Relaxed structures from a DFT study of interstitial He at the perfect screw dislocation in Si (Fd-3m)

They can include metastable forms and reference structures, such as a clean host or a free molecule. Learned potentials proposed many of the starting structures, and made any amorphous part.

The defect in the dipole's cell (HeSi576), relaxed in r2SCAN:
577
Lattice="20.3435 -18.8596 1.9249 19.8426 18.8596 -1.9245 0 0 15.3992" pbc="T T T"
Si 28.888 9.819 -0.952
Si 13.285 8.96 -0.688
Si 26.653 9.08 -0.728
Si 13.279 6.605 -0.625
Si 15.503 9.77 -0.551
Si 24.41 13.011 -0.572
Si 17.763 5.876 -0.459
Si 24.437 5.929 -0.528
Si 19.972 9.04 -0.491
Si 22.193 9.846 -0.532
Si 15.502 12.128 -0.519
Si 22.187 12.204 -0.482
Si 19.981 6.683 -0.448
Si 17.72 12.932 -0.443
Si 17.791 3.521 -0.32
Si 17.698 15.288 -0.312
Si 19.909 16.105 -0.29
Si 13.57 -0.453 0.049
Si 15.735 0.362 -0.029
Si 39.058 0.385 0.01
Si 19.848 18.456 -0.044
Si 5.593 0.441 0.081
Si 28.798 0.548 0.27
Si 24.647 -3.501 0.395
Si 13.504 -2.811 0.359
Si 5.484 2.785 0.358
Si 34.524 3.468 0.392
Si 26.868 -2.69 0.536
Si 32.305 2.643 0.52
Si 11.318 -3.7 0.644
Si 7.716 3.507 0.608
Si 11.306 -6.019 0.72
Si 7.709 5.881 0.703
Si 29.143 -6.676 0.839
Si 30.011 6.688 0.861
Si 30.018 9.043 0.93
Si 9.053 -6.682 1.046
Si 9.925 9.012 0.971
Si 9.924 6.649 1.05
Si 31.361 -5.915 1.189
Si 27.758 6.019 1.18
Si 12.162 9.753 1.193
Si 25.543 9.854 1.244
Si 31.353 -3.543 1.286
Si 27.734 3.702 1.273
Si 14.41 5.841 1.347
Si 25.542 12.218 1.304
Si 6.761 -2.663 1.38
Si 12.204 2.676 1.35
Si 16.632 6.644 1.44
Si 23.322 6.71 1.408
Si 16.625 9 1.391
Si 23.316 9.067 1.376
Si 18.845 9.806 1.434
Si 14.379 12.91 1.394
Si 4.542 -3.485 1.502
Si 33.581 -2.805 1.53
Si 25.556 2.797 1.536
Si 14.425 3.483 1.492
Si 21.103 5.904 1.484
Si 18.837 12.161 1.477
Si 21.054 12.968 1.467
Si 10.285 -0.549 1.603
Si 18.915 2.735 1.639
Si 21.126 3.548 1.617
Si 21.026 15.322 1.606
Si 33.469 -0.458 1.805
Si 25.502 0.437 1.837
Si 23.337 -0.381 1.915
Si 2.194 0.416 1.907
Si 12.404 0.353 1.883
Si 18.989 0.385 1.903
Si 35.695 0.358 1.909
Si 16.783 -0.432 1.954
Si 6.674 -0.339 2.028
Si 19.155 -16.122 2.181
Si 21.366 -15.306 2.202
Si 21.279 -3.54 2.208
Si 16.833 -2.784 2.185
Si 21.346 -12.951 2.333
Si 19.088 -6.7 2.338
Si 21.307 -5.894 2.348
Si 14.62 -3.588 2.29
Si 23.49 -2.723 2.254
Si 35.655 2.702 2.267
Si 4.359 3.574 2.284
Si 16.88 -12.221 2.374
Si 23.564 -12.148 2.408
Si 16.874 -9.862 2.424
Si 23.565 -9.791 2.44
Si 19.096 -9.057 2.381
Si 14.632 -5.942 2.421
Si 14.656 -13.026 2.466
Si 25.79 -6.629 2.513
Si 10.153 -2.772 2.512
Si 12.413 -9.085 2.626
Si 25.784 -8.984 2.577
Si 12.416 -6.738 2.632
Si 28.04 -3.497 2.581
Si 31.151 3.482 2.563
Si 28.027 -5.866 2.701
Si 8.812 2.866 2.655
Si 31.15 5.848 2.702
Si 28.805 0.56 2.798
Si 8.709 0.561 2.931
Si 28.889 9.837 2.908
Si 7.933 -5.864 3.038
Si 11.058 5.846 3.043
Si 32.509 -6.757 3.111
Si 28.904 2.865 3.092
Si 7.944 -3.495 3.156
Si 30.247 -2.776 3.225
Si 11.06 3.48 3.183
Si 13.284 6.629 3.231
Si 26.657 6.726 3.165
Si 13.279 8.99 3.167
Si 26.658 9.082 3.151
Si 24.436 5.935 3.331
Si 15.503 9.779 3.3
Si 22.19 9.839 3.316
Si 15.496 12.135 3.331
Si 24.406 13.001 3.268
Si 34.71 -3.593 3.448
Si 17.756 5.868 3.388
Si 19.976 6.677 3.398
Si 19.969 9.033 3.357
Si 22.185 12.197 3.365
Si 17.715 12.94 3.409
Si 3.392 -2.717 3.484
Si 15.564 2.696 3.474
Si 17.779 3.511 3.526
Si 24.449 3.58 3.459
Si 17.691 15.296 3.541
Si 36.922 -2.787 3.553
Si 22.241 2.768 3.564
Si 19.902 16.108 3.565
Si 26.771 -0.341 3.707
Si 3.239 -0.377 3.822
Si 36.87 -0.433 3.783
Si 15.607 0.354 3.829
Si 22.29 0.417 3.828
Si 39.077 0.384 3.835
Si 19.828 18.458 3.83
Si 13.381 -0.46 3.931
Si 20.101 -0.403 3.857
Si 5.404 0.436 3.9
Si 32.496 0.355 3.855
Si 22.492 -16.094 4.101
Si 18.029 -15.346 4.14
Si 17.952 -3.57 4.125
Si 20.163 -2.754 4.103
Si 30.378 -0.551 4.131
Si 24.637 -3.488 4.241
Si 13.49 -2.803 4.209
Si 5.471 2.795 4.21
Si 18.005 -12.989 4.278
Si 24.686 -12.932 4.335
Si 20.225 -12.181 4.268
Si 20.22 -9.823 4.308
Si 22.442 -9.018 4.35
Si 15.755 -6.726 4.333
Si 22.438 -6.659 4.298
Si 17.973 -5.925 4.257
Si 34.516 3.486 4.253
Si 13.537 -12.242 4.437
Si 15.756 -9.083 4.365
Si 24.661 -5.851 4.393
Si 26.856 -2.667 4.358
Si 32.294 2.679 4.396
Si 26.909 -12.152 4.506
Si 13.537 -9.888 4.503
Si 26.91 -9.797 4.518
Si 11.258 -3.524 4.459
Si 7.656 3.683 4.494
Si 11.265 -5.898 4.557
Si 7.669 6.002 4.569
Si 29.147 -6.688 4.692
Si 30.017 6.653 4.693
Si 29.139 -9.047 4.765
Si 9.929 9.021 4.821
Si 30.017 9.017 4.768
Si 9.048 -6.661 4.907
Si 9.921 6.664 4.895
Si 31.399 -6.027 5.018
Si 27.801 5.886 5.037
Si 31.411 -3.707 5.091
Si 27.808 3.51 5.133
Si 12.16 9.768 5.067
Si 25.527 9.878 5.093
Si 6.77 -2.695 5.2
Si 12.213 2.647 5.228
Si 14.409 5.828 5.194
Si 16.626 8.998 5.239
Si 23.31 9.069 5.227
Si 25.528 12.231 5.158
Si 4.548 -3.502 5.34
Si 14.433 3.466 5.347
Si 21.095 5.907 5.333
Si 16.631 6.639 5.291
Si 23.312 6.712 5.259
Si 18.848 9.805 5.282
Si 18.841 12.162 5.323
Si 14.381 12.911 5.253
Si 21.061 12.972 5.314
Si 33.595 -2.814 5.378
Si 25.577 2.786 5.381
Si 8.689 0.531 5.452
Si 18.905 2.736 5.485
Si 21.114 3.552 5.464
Si 21.036 15.329 5.452
Si 33.66 -0.455 5.69
Si 6.57 -0.371 5.733
Si 18.968 0.384 5.729
Si 25.687 0.441 5.652
Si 16.779 -0.436 5.757
Si 23.462 -0.374 5.756
Si 2.192 0.415 5.806
Si 35.825 0.36 5.768
Si 12.301 0.322 5.877
Si 19.163 -16.126 6.026
Si 21.374 -15.315 6.048
Si 16.825 -2.786 6.026
Si 14.614 -3.595 6.135
Si 21.289 -3.531 6.062
Si 23.505 -2.716 6.112
Si 35.671 2.701 6.108
Si 4.356 3.573 6.14
Si 21.351 -12.959 6.181
Si 16.881 -12.213 6.227
Si 19.098 -9.051 6.233
Si 19.092 -6.695 6.191
Si 21.312 -5.888 6.2
Si 14.659 -13.015 6.327
Si 23.571 -12.156 6.257
Si 16.876 -9.855 6.277
Si 23.564 -9.8 6.289
Si 14.63 -5.949 6.261
Si 12.405 -9.089 6.446
Si 25.791 -9.018 6.42
Si 12.407 -6.731 6.433
Si 25.785 -6.655 6.356
Si 28.007 -3.505 6.402
Si 8.821 2.753 6.361
Si 31.121 3.482 6.442
Si 28.01 -5.871 6.544
Si 10.163 -2.882 6.505
Si 31.132 5.852 6.559
Si 30.358 -0.583 6.653
Si 28.888 9.816 6.748
Si 10.266 -0.577 6.781
Si 7.915 -5.858 6.898
Si 30.255 -2.89 6.93
Si 11.041 5.843 6.886
Si 32.505 -6.738 7.002
Si 7.914 -3.494 7.036
Si 11.029 3.476 7.005
Si 26.651 6.728 6.962
Si 13.284 8.961 7.01
Si 26.654 9.077 6.97
Si 28.912 2.756 7.076
Si 13.279 6.606 7.075
Si 15.503 9.77 7.149
Si 24.408 13.013 7.129
Si 17.762 5.875 7.241
Si 24.436 5.928 7.171
Si 19.971 9.04 7.209
Si 22.192 9.846 7.168
Si 15.502 12.128 7.181
Si 22.186 12.205 7.219
Si 34.707 -3.593 7.304
Si 3.411 -2.719 7.326
Si 15.581 2.704 7.334
Si 24.446 3.572 7.298
Si 19.98 6.683 7.252
Si 17.72 12.932 7.257
Si 36.917 -2.785 7.413
Si 22.235 2.766 7.402
Si 17.79 3.521 7.381
Si 17.698 15.287 7.388
Si 19.909 16.104 7.41
Si 32.39 0.322 7.562
Si 22.288 0.413 7.632
Si 13.57 -0.453 7.749
Si 3.368 -0.376 7.68
Si 20.081 -0.404 7.683
Si 26.659 -0.375 7.699
Si 36.869 -0.435 7.682
Si 15.735 0.362 7.671
Si 39.058 0.385 7.71
Si 19.848 18.456 7.656
Si 5.593 0.441 7.781
Si 20.154 -2.754 7.949
Si 22.487 -16.092 7.962
Si 18.038 -15.34 7.984
Si 17.943 -3.566 7.972
Si 28.778 0.527 7.974
Si 18.011 -12.986 8.125
Si 20.229 -12.18 8.113
Si 22.436 -6.665 8.148
Si 17.965 -5.922 8.106
Si 24.643 -3.507 8.094
Si 13.504 -2.812 8.059
Si 5.484 2.785 8.058
Si 34.52 3.469 8.091
Si 24.688 -12.931 8.194
Si 20.221 -9.825 8.156
Si 15.75 -9.082 8.216
Si 22.442 -9.021 8.198
Si 15.745 -6.725 8.184
Si 24.659 -5.866 8.24
Si 26.863 -2.7 8.234
Si 32.301 2.647 8.219
Si 13.522 -12.23 8.29
Si 11.318 -3.701 8.344
Si 7.716 3.507 8.307
Si 26.903 -12.132 8.404
Si 13.522 -9.865 8.351
Si 26.907 -9.782 8.395
Si 11.305 -6.02 8.419
Si 7.709 5.881 8.403
Si 29.143 -6.677 8.536
Si 29.143 -9.04 8.616
Si 30.013 6.671 8.552
Si 30.02 9.031 8.624
Si 9.053 -6.684 8.746
Si 9.924 6.649 8.75
Si 9.924 9.012 8.67
Si 31.362 -5.918 8.878
Si 27.741 3.687 8.935
Si 27.761 6.007 8.873
Si 12.161 9.754 8.891
Si 25.543 9.854 8.942
Si 31.361 -3.549 8.965
Si 12.203 2.676 9.05
Si 14.409 5.842 9.047
Si 25.542 12.217 9.003
Si 6.76 -2.663 9.08
Si 16.631 6.644 9.14
Si 23.323 6.709 9.107
Si 16.625 9 9.091
Si 23.317 9.066 9.075
Si 18.845 9.806 9.134
Si 14.378 12.909 9.093
Si 4.541 -3.484 9.202
Si 33.583 -2.803 9.23
Si 25.56 2.794 9.228
Si 14.425 3.484 9.193
Si 21.104 5.904 9.184
Si 18.836 12.161 9.177
Si 21.053 12.969 9.167
Si 10.285 -0.549 9.303
Si 18.916 2.735 9.339
Si 21.127 3.547 9.317
Si 21.025 15.322 9.307
Si 33.469 -0.456 9.511
Si 25.499 0.434 9.536
Si 23.335 -0.382 9.615
Si 2.194 0.416 9.607
Si 12.404 0.353 9.583
Si 18.989 0.385 9.604
Si 35.695 0.358 9.609
Si 16.783 -0.432 9.654
Si 6.673 -0.338 9.728
Si 19.156 -16.122 9.88
Si 21.366 -15.307 9.901
Si 21.279 -3.541 9.907
Si 16.832 -2.785 9.885
Si 21.345 -12.952 10.032
Si 19.088 -6.701 10.037
Si 21.306 -5.895 10.048
Si 14.62 -3.589 9.99
Si 23.489 -2.725 9.954
Si 35.656 2.703 9.963
Si 4.359 3.574 9.984
Si 16.878 -12.221 10.073
Si 23.564 -12.15 10.107
Si 16.873 -9.862 10.124
Si 23.563 -9.793 10.139
Si 19.095 -9.058 10.081
Si 14.631 -5.944 10.12
Si 14.655 -13.026 10.165
Si 25.787 -6.635 10.212
Si 10.153 -2.773 10.211
Si 12.412 -9.089 10.324
Si 25.783 -8.989 10.276
Si 12.416 -6.741 10.331
Si 28.034 -3.509 10.278
Si 31.144 3.479 10.268
Si 28.024 -5.874 10.4
Si 8.812 2.867 10.354
Si 31.148 5.846 10.402
Si 28.811 0.535 10.483
Si 8.709 0.561 10.631
Si 28.891 9.833 10.603
Si 7.933 -5.865 10.737
Si 11.058 5.847 10.743
Si 32.509 -6.756 10.807
Si 28.886 2.86 10.767
Si 26.66 9.079 10.845
Si 7.944 -3.496 10.855
Si 30.253 -2.823 10.906
Si 11.06 3.481 10.883
Si 13.283 6.631 10.931
Si 26.659 6.723 10.858
Si 13.277 8.992 10.867
Si 24.439 5.933 11.03
Si 15.503 9.778 11
Si 22.191 9.839 11.015
Si 15.495 12.135 11.031
Si 24.406 13.001 10.967
Si 34.708 -3.594 11.148
Si 17.756 5.868 11.088
Si 19.976 6.677 11.098
Si 19.969 9.033 11.056
Si 22.185 12.196 11.065
Si 17.714 12.94 11.109
Si 3.391 -2.717 11.184
Si 15.565 2.696 11.174
Si 17.78 3.511 11.226
Si 24.457 3.578 11.156
Si 17.69 15.296 11.242
Si 36.921 -2.787 11.252
Si 22.247 2.768 11.263
Si 19.901 16.108 11.265
Si 26.773 -0.346 11.403
Si 3.238 -0.377 11.522
Si 36.871 -0.433 11.483
Si 15.607 0.355 11.529
Si 22.293 0.417 11.529
Si 39.078 0.384 11.535
Si 19.828 18.458 11.53
Si 13.381 -0.46 11.63
Si 20.103 -0.402 11.558
Si 5.404 0.436 11.6
Si 32.489 0.362 11.559
Si 22.492 -16.094 11.8
Si 18.03 -15.345 11.838
Si 17.953 -3.57 11.825
Si 20.164 -2.754 11.803
Si 30.391 -0.625 11.794
Si 24.638 -3.49 11.94
Si 13.49 -2.804 11.908
Si 5.471 2.795 11.91
Si 34.526 3.493 11.95
Si 18.005 -12.988 11.977
Si 24.685 -12.933 12.035
Si 20.225 -12.181 11.967
Si 20.219 -9.823 12.008
Si 22.442 -9.019 12.049
Si 15.755 -6.726 12.032
Si 22.437 -6.66 11.997
Si 17.973 -5.924 11.956
Si 13.535 -12.242 12.137
Si 15.756 -9.083 12.065
Si 24.66 -5.853 12.093
Si 26.858 -2.671 12.057
Si 32.306 2.704 12.105
Si 26.908 -12.153 12.206
Si 13.537 -9.888 12.202
Si 26.909 -9.799 12.218
Si 11.258 -3.525 12.158
Si 7.656 3.683 12.194
Si 11.265 -5.899 12.255
Si 7.668 6.002 12.269
Si 29.146 -6.692 12.392
Si 30.018 6.66 12.394
Si 29.139 -9.049 12.466
Si 9.929 9.021 12.522
Si 30.018 9.022 12.467
Si 9.049 -6.664 12.604
Si 9.921 6.663 12.595
Si 31.401 -6.037 12.72
Si 27.799 5.898 12.736
Si 31.41 -3.721 12.796
He 29.886 1.589 12.833
Si 27.808 3.53 12.835
Si 12.159 9.769 12.77
Si 25.529 9.876 12.791
Si 6.77 -2.695 12.9
Si 12.213 2.647 12.927
Si 14.409 5.829 12.894
Si 16.626 8.998 12.939
Si 23.311 9.068 12.926
Si 25.529 12.229 12.857
Si 4.548 -3.502 13.039
Si 14.433 3.467 13.046
Si 21.096 5.907 13.033
Si 16.631 6.639 12.99
Si 23.314 6.711 12.958
Si 18.848 9.805 12.981
Si 18.841 12.162 13.022
Si 14.381 12.911 12.953
Si 21.061 12.972 13.014
Si 33.592 -2.816 13.078
Si 25.583 2.79 13.084
Si 8.689 0.531 13.152
Si 18.907 2.736 13.184
Si 21.118 3.552 13.163
Si 21.036 15.329 13.151
Si 33.659 -0.455 13.386
Si 6.57 -0.372 13.433
Si 18.969 0.385 13.429
Si 25.697 0.444 13.352
Si 16.78 -0.435 13.457
Si 23.47 -0.371 13.456
Si 2.192 0.415 13.506
Si 35.824 0.36 13.467
Si 12.301 0.322 13.576
Si 19.162 -16.126 13.725
Si 21.374 -15.315 13.747
Si 16.826 -2.785 13.725
Si 14.615 -3.594 13.834
Si 21.292 -3.529 13.761
Si 23.509 -2.714 13.811
Si 35.674 2.701 13.807
Si 4.355 3.573 13.84
Si 21.351 -12.959 13.88
Si 16.883 -12.209 13.926
Si 19.1 -9.049 13.933
Si 19.094 -6.693 13.891
Si 21.314 -5.886 13.9
Si 14.661 -13.009 14.026
Si 23.57 -12.157 13.957
Si 16.878 -9.852 13.976
Si 23.563 -9.801 13.989
Si 14.631 -5.947 13.96
Si 12.407 -9.086 14.146
Si 25.79 -9.02 14.12
Si 12.408 -6.729 14.132
Si 25.783 -6.659 14.056
Si 28.002 -3.513 14.105
Si 8.82 2.753 14.061
Si 28.007 -5.877 14.244
Si 10.163 -2.882 14.204
Si 31.138 3.541 14.169
Si 31.141 5.893 14.271
Si 30.356 -0.628 14.353
Si 10.266 -0.577 14.481
Si 7.916 -5.86 14.596
Si 30.25 -2.92 14.643
Si 11.042 5.843 14.586
Si 32.504 -6.737 14.708
Si 7.915 -3.495 14.734
Si 11.029 3.475 14.705
Si 26.65 6.732 14.664
Si 28.909 2.813 14.813
Si 34.705 -3.594 15.003
Si 3.411 -2.719 15.026
Si 15.581 2.704 15.033
Si 24.448 3.573 15
Si 36.915 -2.785 15.113
Si 22.237 2.767 15.103
Si 32.382 0.314 15.254
Si 22.291 0.414 15.331
Si 3.368 -0.376 15.38
Si 20.084 -0.402 15.383
Si 26.676 -0.362 15.402
Si 36.869 -0.435 15.381
Si 20.156 -2.752 15.648
Si 22.486 -16.092 15.662
Si 18.04 -15.339 15.684
Si 17.945 -3.563 15.672
Si 18.012 -12.985 15.824
Si 20.23 -12.179 15.813
Si 22.438 -6.662 15.848
Si 17.968 -5.918 15.805
Si 24.687 -12.931 15.894
Si 20.223 -9.823 15.856
Si 15.755 -9.075 15.916
Si 22.444 -9.019 15.898
Si 15.748 -6.72 15.883
Si 24.661 -5.861 15.94
Si 13.533 -12.214 15.992
Si 26.903 -12.132 16.104
Si 13.528 -9.853 16.051
Si 26.907 -9.782 16.096
Si 29.143 -9.04 16.317
